{"formula": "MgF2(110)", "case": "reaction Mg* + F* + HNMe2(g) → Mg(NMe2)* + HF(g) at a top Mg atom (originally bonded to 5 F), 1.58 nm² surface cell", "xc": "RPBE//r²SCAN+rVV10", "remark": "not checked against measurements", "ligand-uptake reaction energy [eV]": 2.93}
{"formula": "F-covered monoclinic ZrO2(-111), 18.0 F atoms/nm²", "case": "reaction ZrH3* + F* + SiH4(g) → ZrH4* + SiH3F(g) at a top Zr atom (originally bonded to already come out onto the surface, 6.4 Å from its site, and has 6 F), with surface reconstruction, 1.33 nm² surface cell", "xc": "r²SCAN+rVV10", "remark": "not checked against measurements; includes a rearrangement of the surface; the surface has many rebuilt forms, and lower ones may exist; the surface is metastable, as it has a lower form", "ligand-uptake reaction energy [eV]": 0.98}
{"formula": "bare wurtzite ZnO(10-10)", "case": "reaction Zn* + Hacac(g) → Zn(acac)* + H* (on O) at a top Zn atom (originally bonded to 3 O), 1.34 nm² cell", "xc": "r²SCAN+rVV10", "remark": "not checked against measurements", "ligand-uptake reaction energy [eV]": -2.41}
{"formula": "bare a-Al2O3", "case": "reaction Al(OCH3)2* + CH3OH(g) → Al(OCH3)3* + H* (on O) at a top Al atom (originally bonded to 3 O), 1.11 nm² surface cell", "xc": "RPBE//r²SCAN+rVV10", "remark": "not checked against measurements; one patch of a glass that a learned potential made", "ligand-uptake reaction energy [eV]": -0.72}
{"formula": "α-AlF3(01-12) carrying one AlF3 adspecies", "case": "reaction Al(acac)2* + F* + Sn(acac)2(g) → Al(acac)3* + SnF(acac)(g) at the added Al atom (originally bonded to 5 F), 1.92 nm² surface cell", "xc": "HSE06-D3(BJ)//r²SCAN+rVV10", "remark": "not checked against measurements; a state may be metastable; crowded by its periodic images", "ligand-uptake reaction energy [eV]": -0.27}
{"formula": "fluorinated β-Ga2O3 (010) surface with an F coverage of 11.6 nm⁻²", "case": "reaction Ga* + F* + HBr(g) → GaBr* + HF(g) at a top Ga atom (originally bonded to 3 F and 2 O), 1.37 nm² surface cell", "xc": "r²SCAN+rVV10", "remark": "not checked against measurements; the surface is metastable, as it has a lower form", "ligand-uptake reaction energy [eV]": -0.59}
{"formula": "fluorinated bixbyite In2O3(111), F areal density 3.4 × 10¹⁴ cm⁻²", "case": "reaction In(NH3)* + NH3(g) → In(NH3)2* at a top In atom (originally bonded to 3 O and 3 F), 1.78 nm² surface cell", "xc": "rev-vdW-DF2//r²SCAN+rVV10", "remark": "not checked against measurements; a state may be metastable", "ligand-uptake reaction energy [eV]": 0.87}
{"formula": "δ-ZnCl2(100) surface", "case": "reaction Zn* + Cl* + HCOOH(g) → Zn(HCOO)* + HCl(g) at a top Zn atom (originally bonded to 4 Cl), 1.82 nm² surface cell", "xc": "r²SCAN+rVV10", "remark": "not checked against measurements", "ligand-uptake reaction energy [eV]": 0.15}
{"formula": "HfF4(100)", "case": "reaction Hf* + F* + H2(g) → HfH* + HF(g) at a top Hf atom (originally bonded to 6 F), 1.52 nm² surface cell", "xc": "RPBE//r²SCAN+rVV10", "remark": "not checked against measurements", "ligand-uptake reaction energy [eV]": 1.94}
{"formula": "F-covered monoclinic ZrO2(-111), 18.0 F atoms/nm²", "case": "reaction Zr* + F* + HBr(g) → ZrBr* + HF(g) at a top Zr atom (originally bonded to already come out onto the surface, 6.4 Å from its site, and has 6 F), with surface reconstruction, 1.33 nm² surface cell", "xc": "rev-vdW-DF2//r²SCAN+rVV10", "remark": "not checked against measurements; a state may be metastable; the surface has many rebuilt forms, and lower ones may exist; the surface is metastable, as it has a lower form", "ligand-uptake reaction energy [eV]": 0.26}
{"formula": "NiCl2(10-14)", "case": "reaction Ni* + DME(g) → Ni(DME)* (DME = 1,2-dimethoxyethane) at a top Ni atom (originally bonded to 5 Cl), 1.44 nm² surface cell", "xc": "RPBE//r²SCAN+rVV10", "remark": "not checked against measurements", "ligand-uptake reaction energy [eV]": 0.32}
{"formula": "amorphous HfO2 (6.7 F nm⁻²)", "case": "reaction Hf(HCOO)2* + F* + HCOOH(g) → Hf(HCOO)3* + HF(g) at a top Hf atom (originally bonded to 5 F and 1 O), 1.19 nm² surface cell", "xc": "HSE06-D3(BJ)//r²SCAN+rVV10", "remark": "not checked against measurements; a state may be metastable; one patch of a glass that a learned potential made; the surface is metastable, as it has a lower form", "ligand-uptake reaction energy [eV]": 0.06}
{"formula": "bare CoO(100) surface", "case": "reaction Co(acac)* + Hacac(g) → Co(acac)2* + H* (on O) at a top Co atom (originally bonded to 5 O), 1.42 nm² surface cell", "xc": "r²SCAN+rVV10", "remark": "not checked against measurements", "ligand-uptake reaction energy [eV]": -1.65}
{"formula": "non-crystalline AlOF", "case": "reaction Al* + F* + C2H6(g) → Al(C2H5)* + HF(g) at a top Al atom (originally bonded to 4 F and 2 O), with surface reconstruction, 1.39 nm² surface cell", "xc": "rev-vdW-DF2//r²SCAN+rVV10", "remark": "not checked against measurements; one site of one small amorphous model", "ligand-uptake reaction energy [eV]": 2.11}
{"formula": "β-ZrF4(100) slab", "case": "reaction Zr* + F* + CH4(g) → Zr(CH3)* + HF(g) at a top Zr atom (originally bonded to 6 F), 1.54 nm² surface cell", "xc": "rev-vdW-DF2//r²SCAN+rVV10", "remark": "not checked against measurements", "ligand-uptake reaction energy [eV]": 2.39}
{"formula": "clean SnO2(110) (rutile)", "case": "reaction Sn(tfac)2* + Htfac(g) → Sn(tfac)3* + H* (on O) (tfac = trifluoroacetylacetonate) at a top Sn atom (originally bonded to 5 O), 1.29 nm² surface cell", "xc": "rev-vdW-DF2//r²SCAN+rVV10", "remark": "not checked against measurements; a state may be metastable; crowded by its periodic images; sensitive to the slab's thickness", "ligand-uptake reaction energy [eV]": -0.61}